## (101)-oriented α-cristobalite SiO2 with a single-silanol surface concentration of 4.9 × 10¹⁴ cm⁻², N atom (in C9H22N3, which has no bond to the surface; bonded to H and 2 C) of reacted N,N'-diisopropyl-N'',N''-dimethylguanidine (turned into C9H22N3 (with H from the slab, with no bond to the surface)), surface coverage 0.61 nm⁻²
r²SCAN ΔSCF on r²SCAN+rVV10 geometries results
remark: not checked against measurements; other products may be lower
core-level N 1s binding-energy shift (relative to N bonded to H and 2 C in gaseous Hguan): 1.30 eV
initial-state part of the N 1s shift (relative to N bonded to H and 2 C in gaseous Hguan): 1.92 eV
final-state (screening) part of the N 1s shift (relative to N bonded to H and 2 C in gaseous Hguan): -0.62 eV